First-principles data

Calculations on molybdenum monocarbide (MoC) in P6_3/mmc, #194 with MS2 yield a density of states within about 0.2 eV of the Fermi energy of 0.338 states/eV per atom, a mean carrier speed at the Fermi energy of 3.556 10⁵ m/s and a total energy with respect to the WC structure type of 264.6 meV/atom.

With OFR2, we obtain for scandium monoarsenide (ScAs) in P6_3/mmc, #194 a density of states within about 0.2 eV of the Fermi energy of 0.156 states/eV per atom and a mean carrier speed at the Fermi energy of 4.726 10⁵ m/s.

With HSE12s+SOC, we obtain for ordered CoGa0.8Al0.2 in P4/mmm, #123 (remark: doubtful: the cells may be in different spin or electronic states, so their differences needn't come from the stated change) a density of states within about 0.2 eV of the Fermi energy of 0.258 states/eV per atom.

With BLYP, we obtain for HfIrFeB2 in I-4m2, #119 a density of states within about 0.2 eV of the Fermi energy of 0.594 states/eV per atom.

Calculations on SrZn3Ga in I4mm, #107 ((110) plane strained biaxially by +1.5%) with MS2 yield a density of states within about 0.2 eV of the Fermi energy of 0.447 states/eV per atom.

With LDA, we obtain for a 2D form of tantalum(IV) sulfide (TaS2) a density of states within about 0.2 eV of the Fermi energy of 0.508 states/eV per atom.

Calculations on Sc5P4S in I4/mmm, #139 (under an applied pressure of 3 GPa) with r²SCAN+rVV10 yield a density of states within about 0.2 eV of the Fermi energy of 0.186 states/eV per atom.

With LDA, we obtain for TaCoAl5 in P4/mmm, #123 a density of states within about 0.2 eV of the Fermi energy of 0.485 states/eV per atom.

Calculations on TaCrIrNi in Pmmm, #47 with PBEsol+SOC yield a density of states within about 0.2 eV of the Fermi energy of 0.836 states/eV per atom, a largest atomic spin magnetic moment of 0.118 μ_B and a max. abs. orbital moment on a single atom of 0.003 μ_B.

With r2SCAN, we obtain for SrFeAl2 in Cmcm, #63 (remark: not the ground state) a density of states within about 0.2 eV of the Fermi energy of 0.541 states/eV per atom, a spin polarization around the Fermi energy of -14.57 % and a largest atomic spin magnetic moment of 2.452 μ_B.

Calculations on ZrTa2C3 in I4/mmm (-1.2% uniaxial strain along [100]) with r2SCAN yield a density of states within about 0.2 eV of the Fermi energy of 0.286 states/eV per atom, an E_strained − E_unstrained of 2.634 meV/atom and a uniaxial normal stress (compression negative) of -6.021 GPa.

Calculations on SbTe3 in Cmcm, #63 with r2SCAN yield a density of states within about 0.2 eV of the Fermi energy of 0.468 states/eV per atom.

Calculations on Co2NiAl5 in I4mm, #107 (-1.2% [100] uniaxial strain) with PBEsol yield a density of states within about 0.2 eV of the Fermi energy of 0.552 states/eV per atom, an E_strained − E_unstrained of 0.630 meV/atom and a uniaxial normal stress (compression negative) of -1.070 GPa.

Calculations on RuIr in Pmma with LDA yield a density of states within about 0.2 eV of the Fermi energy of 0.930 states/eV per atom and a mean carrier speed at the Fermi energy of 4.901 10⁵ m/s.

With optB86b-vdW, we obtain for RhCu4Al5 in C2/m, #12 a density of states within about 0.2 eV of the Fermi energy of 0.278 states/eV per atom.

Calculations on SrPt2SnGe in P4/nmm, #129 with HSE12s+SOC yield a density of states within about 0.2 eV of the Fermi energy of 0.379 states/eV per atom.

Calculations on ordered Sn0.5Si2.5C in Pmm2, #25 (under +5.4% shear between [010] and [100]) with LDA yield a density of states within about 0.2 eV of the Fermi energy of 0.301 states/eV per atom.

Calculations on Sn3InO in Cmcm, #63 with PBEsol yield a density of states within about 0.2 eV of the Fermi energy of 0.404 states/eV per atom.

Calculations on SeTe in C2/m (+2% biaxial strain in the (001) plane, other dimensions held) with MN12-SX yield a density of states within about 0.2 eV of the Fermi energy of 0.238 states/eV per atom and a mean carrier speed at the Fermi energy of 8.598 10⁵ m/s.

Calculations on TaRhCoCd in I-4m2, #119 (in the TaRhCoZn lattice) with r2SCAN yield a density of states within about 0.2 eV of the Fermi energy of 0.355 states/eV per atom, a mean carrier speed at the Fermi energy of 5.413 10⁵ m/s and a largest atomic spin magnetic moment of 0.002 μ_B.

With AM05, we obtain for Na6CdSn2 in C2/m, #12 ((100) plane strained biaxially by -2%) a density of states within about 0.2 eV of the Fermi energy of 0.168 states/eV per atom.

Calculations on ordered Mg0.5Zn0.5LaAl in Immm, #71 with r2SCAN yield a density of states within about 0.2 eV of the Fermi energy of 0.878 states/eV per atom, a Hill-averaged shear modulus G_H of 23.26 GPa, an aggregate Young's modulus Y (VRH) of 59.86 GPa, a VRH Poisson's ratio of 0.287, a longitudinal sound velocity v_l (polycrystalline) of 4.084 km/s and a polycrystalline shear wave velocity of 2.233 km/s.

Calculations on Ti3NbCu2 in P4/mmm with OFR2 yield a density of states within about 0.2 eV of the Fermi energy of 1.522 states/eV per atom.

Calculations on ordered Sn0.5Ge0.5AlP2 in Fmm2, #42 with r2SCAN yield a density of states within about 0.2 eV of the Fermi energy of 0.136 states/eV per atom.

Calculations on Y3PdCd2 in P4/mmm, #123 with PBEsol yield a density of states within about 0.2 eV of the Fermi energy of 0.782 states/eV per atom.

With vdW-DF-C09, we obtain for TiTaCo2Al4 in Pmm2, #25 (under biaxial strain of +1.5% in the (010) plane, other dimensions fixed) a density of states within about 0.2 eV of the Fermi energy of 0.444 states/eV per atom.

Calculations on Hf3VN in Pm-3m, #221 with WC yield a density of states within about 0.2 eV of the Fermi energy of 0.774 states/eV per atom.

With r2SCAN, we obtain for CuTa2W5 in Pm, #6 a density of states within about 0.2 eV of the Fermi energy of 0.512 states/eV per atom.

With r2SCAN, we obtain for NbMo2Te6 in P-6m2, #187 a density of states within about 0.2 eV of the Fermi energy of 0.342 states/eV per atom.

Calculations on Ta3Ir2PdGaAlIn in Pm, #6 (+1.5% [001] uniaxial strain) with OFR2 yield a density of states within about 0.2 eV of the Fermi energy of 0.449 states/eV per atom.

With r2SCAN, we obtain for RhAgPtNiAl4 in Pmmm a density of states within about 0.2 eV of the Fermi energy of 0.363 states/eV per atom.

Calculations on HfAuZn4 in P6/mmm, #191 (-1.6% [0001] uniaxial strain) with r2SCAN yield a density of states within about 0.2 eV of the Fermi energy of 0.329 states/eV per atom, an E_strained − E_unstrained of 2.603 meV/atom and a uniaxial normal stress (compression negative) of -3.002 GPa.